Calculated properties

[ωB97M-V/C-PCM//B3LYP-D4] acid-mediated hydrolysis of the silicon–bromine bond by aqueous H3O⁺ on a halogen-etched silicon surface modeled as a Si(SiH3)3–Br cluster, 4 additional explicit H₂O, etchant at 1 mol L⁻¹, associative reaction path (remark: this method missed its lab check; in ωB97M-V/SMD it lies below a neighboring minimum, so is no barrier from that side; probably too high, as the hydronium must stay beside the bond): Gibbs energy of the second transition state relative to the separated reactants (Si-Br breaks and H transfer, 25 °C) = 56.6 kJ/mol